According to PBEsol, gallium substituting for cobalt in rhombohedral Mg$_{2}$FeCo$_{3}$ (No. 166) (substituted fraction x = 1/12) (remark: doubtful) has a total spin magnetic moment of the cell of 21.39 μ_B.
According to PBEsol, Ga substituting for Fe in Ba3CaFe2O9 (P-3m1) (1 in 6) has a total spin magnetic moment of the cell of 1 μ_B and a largest atomic spin magnetic moment of 2.147 μ_B.
At the r2SCAN+D3(BJ) level, carbon substituting for nitrogen in orthorhombic SbN$_{2}$F$_{5}$ (No. 71) (substituted fraction x = 1/8) shows a total spin magnetic moment of the cell of 1 μ_B.
At the AM05 level, Ca substituting for La in orthorhombic LaInO3 (Pnma) (1 in 8) (remark: doubtful: the moment doesn't fit the electron count, so bands are partly filled on this k-mesh) shows a total spin magnetic moment of the cell of 0.583 μ_B and a largest atomic spin magnetic moment of 0.038 μ_B.
According to TASK, Gd substituting for Ba in cubic BaSnO3 (Pm-3m) (25% Gd) (remark: doubtful) has a total spin magnetic moment of the cell of 7.155 μ_B and a largest atomic spin magnetic moment of 6.766 μ_B.
At the HLE16 level, a neutral vacant oxygen site (site 4 of 4) in orthorhombic CaMg$_{2}$Ti$_{2}$O$_{7}$ (No. 44) (24-site supercell) shows a total spin magnetic moment of the cell of 2.001 μ_B and a largest atomic spin magnetic moment of 0.784 μ_B.
According to PBEsol+D3, a neutral vacant aluminum site (next to 4 P) in hexagonal Al$_{3}$NP$_{2}$ (No. 186) (48-site supercell) (remark: doubtful) has a total spin magnetic moment of the cell of 0.193 μ_B and a largest atomic spin magnetic moment of 0.050 μ_B.
At the PBEsol+SOC level, rhodium substituting for magnesium in MgO (substituted fraction x = 1/27) shows a total spin magnetic moment of the cell of 0.996 μ_B, a largest atomic spin magnetic moment of 0.730 μ_B and a largest orbital moment magnitude on any atom of 0.009 μ_B.